DFT results

## BiNi2TiO6 in R-3
r²SCAN+U+rVV10 results
largest atomic moment: 1.70 μB
magnetisation: 0.00 T
lead of parallel spins over the best other order: -13 meV per magnetic atom